compound	symmetry	case	method	remark	substitution energy E_sub [eV]
Sn5Ge4Si3	P3m1	Mn substituting for Si (next to 3 Ge and 1 Sn), 1 out of 9	vdW-DF2	doubtful: it includes the strain energy of another functional's geometry	0.69
Ca2Ag	I4/mmm	Li substituting for Ag, 1 out of 9	DFT (PBEsol)	-	0.64
L12 Fe3Pt	Pm-3m	Pd substituting for Pt, 1 in 8	BEEF-vdW	doubtful: it includes the strain energy of another functional's geometry	0.57
LaPtCu4	P-6m2	Ag substituting for Pt, 1 out of 6	r2SCAN+rVV10	-	1.66
ZrTi2N3	P-3m1	C substituting for N (site 2 of 4), 1 in 24	r2SCAN+D3(BJ)-ATM	doubtful: it includes the strain energy of another functional's geometry	1.61
In4TeS3	Pm	Se substituting for Te, 1 in 4	DFT (PBEsol)	-	-0.58
L12 Fe3Ga	Pm-3m	Li substituting for Fe, 1 in 24	DFT (r2SCAN)	doubtful: it includes the strain energy of another functional's geometry	0.59
C15 ZrCo2	Fd-3m	La substituting for Zr, 1 in 8	TM	doubtful: it includes the strain energy of another functional's geometry	1.47